formula	space group	case	method	result
Ir₃S₈	R3̄	As_S center (3-fold site), 1-in-24 replacement	MS-B86bl	electronic DOS in a window of about ±0.4 eV centered on the Fermi energy 0.212 states/eV per atom
Au₂GaTe₃	Cc	-	HSE06 hybrid DFT	electronic DOS in a window of about ±0.4 eV centered on the Fermi energy 0.329 states/eV per atom
Ba2Au7Bi	P-4m2	Pb substituting for Bi, 1 in 4	r²SCAN+rVV10	electronic DOS in a window of about ±0.4 eV centered on the Fermi energy 0.325 states/eV per atom
MgNi2O4	I41/amd	-	DFT (PBEsol)	electronic DOS in a window of about ±0.4 eV centered on the Fermi energy 0.505 states/eV per atom; spin polarisation of the electronic states near the Fermi level 89.50 %; maximum local spin moment 0.766 μB
MgTiZn	P4/nmm	-	BEEF-vdW	electronic DOS in a window of about ±0.4 eV centered on the Fermi energy 0.773 states/eV per atom
Fe₆PtPdNi₄	P4mm	Ag_Ni center (site 1 of 4), x_Ag = 25%	optB86b-vdW	electronic DOS in a window of about ±0.4 eV centered on the Fermi energy 0.852 states/eV per atom; spin polarisation of the electronic states near the Fermi level -51.00 %; cell spin magnetic moment 18.7 μB; maximum local spin moment 2.751 μB
hexagonal VB₂	-	Te_B center, x_Te = 2.08%	mBEEF	electronic DOS in a window of about ±0.4 eV centered on the Fermi energy 0.423 states/eV per atom
V8Al4CN3	P-3m1	Fe substituting for Al (site 2 of 2), 25% Fe	PBEsol+SOC	electronic DOS in a window of about ±0.4 eV centered on the Fermi energy 0.711 states/eV per atom; cell spin magnetic moment 1.124 μB; maximum local spin moment 1.694 μB; largest absolute orbital contribution to an atom's magnetic moment 0.071 μB
V7Pd	I4/mmm	Au substituting for Pd, 1 in 4	DFT (PBEsol)	electronic DOS in a window of about ±0.4 eV centered on the Fermi energy 1.034 states/eV per atom
Hf₃Zr₄N₇	R3	C_N center (site 2 of 3), 1-in-14 replacement	HSE06 hybrid DFT	electronic DOS in a window of about ±0.4 eV centered on the Fermi energy 0.279 states/eV per atom
Ta₂WCN₂	P3m1	-	r2SCAN meta-GGA	electronic DOS in a window of about ±0.4 eV centered on the Fermi energy 0.101 states/eV per atom
Pt5Ag3	Cmmm	neutral Pt vacancy (site 3 of 3), 32-atom cell	r²SCAN+SOC	electronic DOS in a window of about ±0.4 eV centered on the Fermi energy 0.800 states/eV per atom
Zr₄AuGa	P4/mcc	Auᵢ[0] center, simulation box of 24 atoms	r2SCAN meta-GGA	electronic DOS in a window of about ±0.4 eV centered on the Fermi energy 0.957 states/eV per atom
Sc₄Pd₃In	R3̄m	-	DFT (PBEsol)	electronic DOS in a window of about ±0.4 eV centered on the Fermi energy 0.718 states/eV per atom
Sr₂La₆LiMg₃	I4mm	-	DFT (PBEsol)	electronic DOS in a window of about ±0.4 eV centered on the Fermi energy 1.302 states/eV per atom; formation energy referenced to the P4/mmm phases of SrLa₃Mg₂ and SrLa₃Li₂ 2.375 meV/atom
C15 NbCr₂	Fd3̄m	substitutional vanadium impurity at the Nb site, 1-in-8 replacement	v2-sregTM	electronic DOS in a window of about ±0.4 eV centered on the Fermi energy 1.117 states/eV per atom